Compound	Symmetry	Functional	Calculated band-gap energy [eV]
C<sub>26</sub>H<sub>18</sub>N<sub>4</sub>	P-1	DFT-HSE06	1.13